compound  space group  theory  median energy of optical excitations [eV]  energy of mixing ΔE_mix (reference states: SiN and SiP, both in space group Pnnm) [meV per atom]
Si4PN3  C2/m  r2SCAN  5.382  279.3